{"compound": "orthorhombic francium copper uranium selenide (FrCuUSe₃)", "space_group": "Cmcm, #63", "method": "r2SCAN+rVV10", "formation enthalpy [eV/atom]": -1.32}
{"compound": "orthorhombic Sc-Zr-Zn-In compound ScZrZnIn", "space_group": "Pmmm, #47", "method": "r2SCAN", "electric field gradient V_zz at Sc [×10²¹ V/m²]": 2.02, "asymmetry parameter η of the Sc EFG tensor": 0.22, "unsigned quadrupole coupling constant (QCC) of Sc [MHz]": 10.7, "highest Sc NQR frequency [MHz]": 2.29, "electric field gradient V_zz at Zr [×10²¹ V/m²]": -1.13, "asymmetry parameter η of the Zr EFG tensor": 0.93}
{"compound": "Ac3Ni2ScO9", "space_group": "P-3m1", "method": "r2SCAN+U", "calculated band gap E_g of the nonmetallic spin channel [eV]": 3.21}
{"compound": "orthorhombic Ba-Zn-Bi compound Ba₂Zn₂Bi₃", "space_group": "Cmcm, #63", "method": "r2SCAN+rVV10", "electric field gradient V_zz at Zn [×10²¹ V/m²]": -4.12, "asymmetry parameter η of the Zn EFG tensor": 0.90, "unsigned quadrupole coupling constant (QCC) of Zn [MHz]": 12.2, "highest Zn NQR frequency [MHz]": 3.27}
{"compound": "tetragonal yttrium rhodium zinc silicide (YRhZnSi₂)", "space_group": "I4̄m2, #119", "method": "r2SCAN", "Y 4d orbital occupancy per atom": 2.3, "centroid of the occupied Y 4d PDOS (E_F = 0) [eV]": -2.68, "Rh 4d orbital occupancy per atom": 8.5, "centroid of the occupied Rh 4d PDOS (E_F = 0) [eV]": -2.80, "Zn 3d orbital occupancy per atom": 9.9, "centroid of the occupied Zn 3d PDOS (E_F = 0) [eV]": -7.81}
{"compound": "orthorhombic thallium strontium manganese fluoride (Tl₂SrMnF₆)", "space_group": "Pmmn, #59", "method": "r2SCAN+U", "saturation magnetization [T]": 0.32}
{"compound": "monoclinic Pd-Al-Sn compound Pd₈Al₂Sn", "space_group": "C2/m, #12", "method": "r2SCAN", "remark": "metallic, and in good metals electrons carry most of the heat", "Pugh's ratio B/G": 3.70, "speed of longitudinal sound waves [km/s]": 4.61, "v_t [km/s]": 2.06, "average sound velocity [km/s]": 2.32, "Debye temperature [K]": 279, "minimum lattice thermal conductivity [W/(m K)]": 0.79}
{"compound": "orthorhombic Ni-Pt-Sn compound Ni₁₄PtSn", "space_group": "Amm2, #38", "method": "r2SCAN", "absolute local spin moment on Pt including SOC [μB]": 0.17, "net spin magnetisation including spin-orbit coupling [μB per formula unit]": 9.78}